Computed values

- ReOCl + Cl⁺ + 2e⁻ channel in the electron ionization of gas-phase ReOCl2: B2GP-PLYP-D3(BJ)//ωB97X-D3(BJ) (remark: not checked against measurements) thermodynamic threshold (T = 0 K) 17.27 eV
- dissociative attachment of a free electron to an isolated LaBr molecule to form La⁻ and Br: ωB97M-V//ωB97X-D3(BJ) (remark: not checked against measurements; includes a large, rough spin-orbit shift; a ground state's spin is unsure; spin-contaminated; an atom's spin-orbit lowering may be too small) thermodynamic threshold (T = 0 K) 4.16 eV